Within rev-vdW-DF2, atomically adsorbed bromine on the silicon-terminated (210) face of HfSi (indexed with b < c < a) (remark: this method missed its lab check) is found to have an adsorption energy E_ads (negative = bound) of -3.51 eV and an energy of formation from HBr(g) and H2(g) of -1.83 eV. Within harmonic transition-state theory on rev-vdW-DF2, Ti(HCl)(NH2)Cl3* formation from Ti(NH3)Cl4* on N/Ti-terminated TiN(100) (remark: this method missed its lab check on barriers) is found to have a log10 of the rate constant of the forward reaction in s⁻¹ at 200 °C of -2.2, a log10 of the rate constant of the forward reaction in s⁻¹ at 300 °C of 0.3, a log10 of the rate constant of the forward reaction in s⁻¹ at 400 °C of 2.0 and a base-10 logarithm of the reverse reaction rate constant in s⁻¹ at 300 °C of 10.7.